{"compound": "aminated m-HfO2(001) surface with bridging NH2 and bridging OH coverages of 3.8 and 3.8 nm⁻², respectively", "system": "C atom (bonded to 2 H, C and S) of intact adsorbed EtSH, coverage 0.95 × 10¹⁴ cm⁻²", "method": "PBEsol ΔSCF on r2SCAN+rVV10 geometries", "remark": "its lab check passed, but had no case like this; the surface is metastable, as it has a lower form", "C 1s BE (vs. E_vac of the adsorbate-free surface, one-point calibration to experiment) [eV]": 290.62}
{"compound": "3-atom Mo nanocluster on the Si(100)-(2×1) surface whose dimer atoms are each terminated by one H", "system": "lowest-energy isomer located, incl. any surface reaction", "method": "r2SCAN+rVV10", "remark": "this method missed its lab check; it reacts with the surface, and a lower structure may well be missing", "formation energy per atom with respect to bulk metal [eV]": 2.23, "E_bind per atom, free-atom reference (positive = stable) [eV]": 3.76}
{"compound": "monoclinic InGaZnO4 (IGZO)", "space_group": "P2/m", "system": "Zn antisite on the In site (Zn_In), Ga and Zn ordered in rows, charge +1, spin 1, on the In site with 6 O at a mean 2.19 Å, about Cs symmetry, nucleus: In with 6 O at 2.16 to 2.23 Å, 3.86 Å from the atom with the most spin, mean of 2 alike", "method": "PBEsol on HSE06 geometries", "remark": "the isotropic part lacks core polarization", "indium-115 isotropic HFC constant [MHz]": -17.1, "anisotropic ¹¹⁵In hyperfine interaction constant b (A∥ = a + 2b) [MHz]": -0.17}
{"compound": "a 3-atom Cu cluster on α-cristobalite SiO2(101) with 4.9 Si-H per nm²", "system": "lowest form found, unreacted with the surface", "method": "GGA-PBEsol", "remark": "the same calculation in r2SCAN+rVV10 missed its lab check; rests on an intact structure that is metastable against reacting with the surface; the flat form may be barely stable, or a saddle", "energy gain per atom on clustering of isolated adatoms (positive if clustering is favorable) [eV]": 1.57, "adatom detachment energy (one atom, final state an isolated adatom) [eV]": 1.61, "formation energy per atom with respect to bulk metal [eV]": 2.28, "E_bind per atom, free-atom reference (positive = stable) [eV]": 1.79}
{"compound": "Ti substituting for Ru at the Σ3 (111)[1-10] symmetric tilt grain boundary in CsCl-type RuAl", "system": "3.24 solute atoms per nm²", "method": "PBEsol + Landauer transport", "remark": "the same calculation in r2SCAN missed its lab check on pure metals' clean boundaries; may not be converged", "excess specific resistance relative to the clean boundary [fΩ m²]": 0.7, "area-specific resistance [fΩ m²]": 2.20, "mean electron reflection probability [%]": 75.3, "G/A (Landauer) [×10¹⁵ S/m²]": 0.3425}
{"compound": "reaction Ru(dmbd)(CO)3* → Ru(dmbd)(CO)2* + CO* on Ru(0001) precovered with 7.5 O per nm²", "system": "1.59 nm² cell, dmbd: 2,3-dimethylbutadiene", "method": "optB88-vdW//rev-vdW-DF2", "remark": "the same calculation in rev-vdW-DF2 missed its lab check on clean surfaces' barriers; an adsorbed state may be short-lived", "forward activation barrier from the adsorbed reactant [eV]": 0.25}
{"compound": "the aqueous half-reaction [Ir(OH)5(H2O)]⁻ + H⁺ + e⁻ ⇌ [Ir(OH)4(H2O)2]⁻", "method": "ωB97M-V/SMD//B3LYP-D4 with no outer waters", "remark": "this method missed its lab check; the method's mean absolute error on like measurements is 0.49 V", "standard redox potential (vs. SHE) [V]": 0.42}
{"compound": "surface reaction MoOI2_ads → MoOI_ads + I_ads on Mo(110) with 10.7 × 10¹⁴ cm⁻² of preadsorbed O", "system": "supercell area of 1.12 nm²", "method": "optB88-vdW//rev-vdW-DF2", "remark": "the same calculation in rev-vdW-DF2 missed its lab check on clean surfaces' barriers; the layer rearranges into a higher form than its reference, and a lower one may exist; the layer has a lower arrangement that the search missed; the barrier may be too high, as the path starts above the reactants' lowest state; no saddle, and the path may rise further", "peak energy of the proposed pathway relative to the adsorbed products at infinite separation [eV]": 2.35}
{"compound": "gas-phase dissociative electron attachment e⁻ + n-C6H14 → CH3CHCH2CH2CH2CH3⁻ + H", "system": "parent molecule: hexane", "method": "ωB97M-V//ωB97X-D3(BJ)", "remark": "not checked against measurements", "thermodynamic threshold energy at 0 K [eV]": 4.28}
{"compound": "CO2* on Al/Ir-terminated IrAl(110)", "method": "RPBE//rev-vdW-DF2", "remark": "the same calculation in rev-vdW-DF2 missed its lab check", "binding energy to the surface (negative if bound) [eV]": 0.33, "ΔEf (vs. H2O(g), CH4(g), H2(g)) [eV]": 2.35}
{"compound": "amorphous Al2O3 with 7.2 OH per nm²", "system": "MoCl5 adsorbed on a full inhibitor layer of benzotriazole (bound by benzotriazole + OH* → C6H4N3* + H2O; 3.6 per nm²), 1.11 nm² cell", "method": "r2SCAN+rVV10", "remark": "not checked against measurements; includes a rearrangement of the surface; one patch of a glass that a learned potential made; the slab has a lower form", "non-dissociative adsorption energy (negative if bound) [eV]": -0.61}
{"compound": "amorphous In-Ga-Zn oxide (In:Ga:Zn = 4:2:3)", "system": "O atom (bonded to 2 In and 2 Ga; to 1 In and 2 Ga without the defect; 3.23 Å from the defect) at an O vacancy holding one H (charge -1; as H on metal; the missing O was bonded to 2 In and 1 Zn; nearest metals In at 1.7 Å, In at 2.1 Å, Zn at 2.1 Å, In at 3.4 Å and In at 3.5 Å)", "method": "r²SCAN", "remark": "such values missed their lab check; a learned potential made the glass; metals trap two of the electrons, and in HSE06 such forms are almost never as stable as charge +1; the sign means little, as η is near 1", "¹⁷O quadrupole coupling constant (C_Q) [MHz]": -2.91, "EFG tensor asymmetry": 1}
{"compound": "gaseous PH2(SMe)", "system": "name: (methanethiolato)phosphine", "method": "ωB97M-V without VV10//ωB97X-D3(BJ)", "remark": "not checked against measurements", "isotropic static electronic polarizability [Å^3]": 9.37}
{"compound": "the reaction Ti(NH)Cl4* + H* → Ti(NH)Cl3* + HCl* on N/Ti-terminated TiN(100)", "method": "RPBE//rev-vdW-DF2", "remark": "only an estimate, as no saddle converged; a reactant or product has no intact minimum", "Ea relative to separately adsorbed reactants [eV]": 1.28}
{"compound": "H2O adsorbed on Ir(111) precovered with 5.8 O per nm²", "system": "1.03 nm² cell", "method": "r2SCAN+rVV10//rev-vdW-DF2", "remark": "the same calculation in rev-vdW-DF2 missed its lab check on clean surfaces", "binding energy to the surface (negative if bound) [eV]": -0.98, "change in E_ads with respect to the pristine surface (positive = less strongly bound) [eV]": -0.29}
{"compound": "gaseous Os(OH)3", "system": "name: trihydroxoosmium", "method": "B2GP-PLYP-D3(BJ)//ωB97X-D3(BJ)", "remark": "not checked against measurements", "IP_vert [eV]": 8.06, "adiabatic ionisation energy [eV]": 7.83, "vertical electron affinity EA_v [eV]": 1.09}